Calculated properties

According to transition-state theory on PBEsol with r2SCAN+rVV10's prefactor, a single Ir adatom on Au(111) under 1.5% of biaxial compression (remark: not checked against measurements; functionals disagree on its spin) has a k_hop per path along the easiest direction (T = 25 °C) of 9.7e+09 s⁻¹, a k_hop per path along the easiest direction (T = 100 °C) of 2.8e+10 s⁻¹ and a k_hop per path along the easiest direction (T = 250 °C) of 9.7e+10 s⁻¹. According to PBEsol, Mn at the coincidence interface of Ir(111) with N-terminated TiN(111) (one solute atom per 1.02 nm², matched at 16:13 surface cells, rotated by 13.9°, TiN strained by 0.8% and 0.8%) (remark: not checked against measurements; an idealized interface, with no sites tried inside the TiN) has an impurity segregation energy from substitutional solution in bulk iridium, energetically most favourable site (negative if bound) of -1.02 eV. According to LAK with a full core hole on r2SCAN geometries, an O atom (of a hydroxyl; neighbours Ga at 1.96 Å (which has 5 O), In at 2.13 Å (6 O); H at 0.989 Å; 0.99 Å from the defect) at interstitial H (charge +1; as a hydroxyl; nearest metals Ga at 2.5 Å, Ga at 2.6 Å, In at 2.7 Å, Ga at 3.2 Å and Ga at 3.4 Å) in amorphous oxide of In and Ga in the atomic ratio 1:5 (1 eV broadening, energy scale calibrated to ZnO's measured peak) (remark: not checked against measurements; a learned potential made the glass; includes a lasting rearrangement of the glass) has an O K-edge absorption cross section at the 1st of 2 peaks of 0.85 Mb and a X-ray absorption cross-section σ at the 2nd of 2 O K-edge peaks of 1.10 Mb. According to ωB97X-D3(BJ), the product complex of the gas-phase ligand exchange MoCl5 + In(CH3)3 → Mo(CH3)Cl4 + In(CH3)2Cl (doublet) has a length of the Mo–Cl bond that is cleaved in the reaction of 2.57 angstrom, a Mo-Cl Mayer bond order (bond broken by the reaction) of 0.63, a length of the In–C bond that is cleaved in the reaction of 3.71 angstrom, an In-C Mayer bond order (bond broken by the reaction) of 0.00, a Mo-C bond distance (bond that forms during the reaction) of 2.12 angstrom and a Mo-C MBO (bond formed on reaction) of 1.11. At the RPBE on rescaled r2SCAN geometries level, a freestanding 0.57 nm (001) film of tantalum monophosphide (I4_1md) (4 atomic layers, unlike faces with the top one Ta-terminated, with 9 O atoms/nm² adsorbed in an ordered layer on the top face) (remark: not checked against measurements) shows an oxygen adsorption energy ΔE_ads per adatom (referenced to ½ O2, negative if favorable, without zero-point correction) of -4.33 eV. At the r2SCAN level, polar orthorhombic (Pca21) HfO2 with Sc on 6.25% of the cation sites and Mo on 3.12% of the cation sites (stress-free, one quasi-random Hf29Sc2MoO64 cell, uniform polarization reversal with the polar and spacer layers swapping roles) (remark: the same calculation in r2SCAN+rVV10 missed its lab check; another path to the same state is lower; real films switch at far lower fields) shows an Ec (intrinsic, max. path slope, forward) of 19.7 MV/cm and a theoretical intrinsic coercivity from the steepest slope of the polarization-reversal path, backward of 17.8 MV/cm. According to r2SCAN+rVV10, the band of the O-H stretch of OH bonded to two Al (the lower in wavenumber of 2 such; one mode per cell) at the reacting site before the step O-H* + Ru(EtCp)2 → O-Ru(EtCp)* + EtCpH on hydroxylated α-Al2O3(0001), with 15.3 bridging OH per nm² (1.4 nm² cell) (remark: such values missed their lab check in r2SCAN+rVV10) has a harm. freq. of 3806 1/cm, an anharmonic wavenumber estimated from a Morse potential of 3619 1/cm and a harmonic band position after H → D exchange of 2769 1/cm. According to r2SCAN, diffusion of the interstitial N along the coincidence interface of Al-terminated θ-CuAl2(001) with Ta-terminated WC-type TaN(0001) (matched at 3:15 surface cells, rotated by 15°, TaN strained by 0.1% and -3.7%) (remark: this method missed its lab check; an idealized interface; some host atoms leave their sites in the lowest form) has a migration barrier Em, [010] direction of 2.00 eV, a migration barrier Em, [-100] direction of 2.00 eV, a migration barrier along the easiest direction, referenced to bulk of 0.23 eV and a migration barrier in the easiest direction minus the bulk's, plus the segregation energy of -0.23 eV. According to PBEsol on HSE06 geometries, a calcium–fluorine defect pair (CaHf–FO) in monoclinic hafnium dioxide (charge 0, spin 1/2, on the O site with 3 Hf at a mean 2.08 Å, about C1 symmetry, nucleus: Hf with 7 O at 2.02 to 2.34 Å, 2.04 Å from the atom with the most spin) (remark: this charge is never the stable one) has a spin-up minus spin-down electron count in the atom's Voronoi cell of -0.011 electrons. At the r2SCAN+rVV10 level, the etch step *Ti + *OH + HF(g) → *Ti-F + H2O(g) (HF turning OH into H2O; once the site has reacted with 1 HF) on bare rutile TiO2(110) (1.15 nm² cell) (remark: not checked against measurements; no saddle was found; sensitive to the slab's thickness) shows a forward activation energy, relative to the initial state (IS) of 0.00 eV. According to HSE06, a platinum interstitial defect (Pt_{i}) in luzonite-type Ga3AlAs4 (an ordered alloy) has a closest platinum–arsenic distance, charge state +1 of 2.47 angstrom. According to optB88-vdW//rev-vdW-DF2, the CH3CH2O adsorbate on Ru(0001) with an existing adlayer of 1.9 C5H4Me per nm² (1.59 nm² cell) (remark: the same calculation in rev-vdW-DF2 missed its lab check on clean surfaces) has an energy of formation from CH4(g), H2O(g) and H2(g) of 0.67 eV. At the r2SCAN level, a CuBe(100) slab (Pm-3m) (16.0 Å slab, relaxed in the 1×1 cell, cut between atomic planes 1.34 Å apart, with Cu outermost on one side and Be on the other, on the side cut with Be outermost, for the Cu atom 1.12 Å below the outermost atom) shows an outward displacement from the ideal bulk position of 0.02 angstrom, a lateral atomic relaxation from the bulk-truncated position of 0.00 angstrom, a Bader effective charge Q of -2.11 e and a minimum Cu-Be distance of 2.198 angstrom. According to HSE06 on r2SCAN geometries, a Zn atom (bonded to 5 O; 3.49 Å from the defect) at an O vacancy (charge 0; the missing O was bonded to 2 In and 2 Zn; nearest metals Zn at 1.5 Å, In at 1.9 Å, In at 2.0 Å, Zn at 2.9 Å and Zn at 3.5 Å) in amorphous phase of In-Ga-Zn-O with 5:1:3 cation stoichiometry (remark: such values missed their lab check; a learned potential made the glass; the structure isn't a minimum in HSE06) has a ⁶⁷Zn quadrupole coupling C_Q (eQV_zz/h) of 18.6 MHz. According to r2SCAN+rVV10, a bilayer of GaSe-type GaInSe2 (Se-Ga-In-Se from the bottom) with its upper layer shifted 5/12 of the cell's long diagonal from AbbA AccA stacking (sites lettered from the bottom, anions in capitals, AbbA BaaB is at 1/3) (remark: not checked against measurements) has an energy relative to AbbA BaaB stacking of 8.55 meV per unit cell, an interlayer distance between facing atomic planes of 3.297 angstrom and an electrostatic potential step Δφ across the slab (vacuum above minus below) of -487.4 mV. At the r2SCAN+rVV10 level, the etch step (*Ge)2(*GeI)GeI + H2O(g) → (*Ge)2GeI(OH) + *GeHI (H2O breaking the Ge-Ge dimer bond) on Ge(100)(2×1)-I, one I atop each dimer atom (1.28 nm² cell) shows a germanium-oxygen distance in the transition-state geometry, for the bond that forms of 1.88 angstrom, a germanium-hydrogen distance in the transition-state geometry, for the bond that forms of 1.70 angstrom, an oxygen-hydrogen distance in the transition-state geometry, for the bond that breaks of 1.25 angstrom, a Ge···Ge separation in the transition state, a bond that is broken of 3.63 angstrom and a lower limit of the imaginary vibrational frequency at the transition state of 779 1/cm.